Simulation summary

CsKNb2N4 (space group F-43m) by DFT-PBEsol → CBM effective mass 0.33 m_e
orthorhombic ordered Ba0.5Sr0.5SnN2 (space group P2221), (2+2) SL by DFT (r2SCAN) → CBM effective mass 0.28 m_e
rhombohedral ordered Cd0.75Mg0.25Se0.5S0.5 (space group R3m), (2+2) SL by DFT-PBEsol → CBM effective mass 0.11 m_e
monoclinic AlGaMgSe4 (space group P2), (2+2) SL by DFT-PBEsol → CBM effective mass 0.18 m_e
monoclinic ordered Cs0.5Na0.5ZnAs0.5P0.5 (space group Pm), (2+2) SL by DFT-PBEsol → CBM effective mass 0.08 m_e
monoclinic ordered CuAl0.5Ga0.5O2 (space group P2/c), (2+2) SL by TPSS → CBM effective mass 0.57 m_e
wurtzite MgSe by TASK → CBM effective mass 0.26 m_e
trigonal ordered Na0.5Li0.5ScS2 (space group P3m1), (2+2) SL by AM05 → CBM effective mass 0.80 m_e
triclinic ordered BiTa0.5Nb0.5O4 (space group P-1), (2+2) SL by mTASK (remark: doubtful) → CBM effective mass 1.93 m_e
tetragonal MgP2 (space group I4122) by DFT (r2SCAN) → CBM effective mass 0.22 m_e
monoclinic S4SeSr6Te (space group C2) by DFT-PBEsol (remark: doubtful) → CBM effective mass 0.39 m_e
AlGaTe3 (space group Imm2), 1 + 1 superlattice by vdW-DF2 → CBM effective mass 0.34 m_e